InGaZnO4 in the amorphous state, Zn atom (bonded to 4 O; 1.99 Å from the defect) at an O vacancy (charge +2; the missing O was bonded to 2 In and 1 Zn; nearest metals Zn at 2.0 Å, In at 2.1 Å, In at 2.3 Å, Zn at 2.7 Å and Zn at 3.1 Å) | DFT-r2SCAN (remark: not checked against measurements; a learned potential made the glass; without the cell's charged background, about 0.2 eV higher per unit of positive charge; with the core hole its sign may differ) | initial-state Zn 1s binding-energy shift (relative to its element's mean in the defect-free film): 0.28 eV | initial-state Zn 1s binding-energy shift (relative to the same atom without the defect): 0.53 eV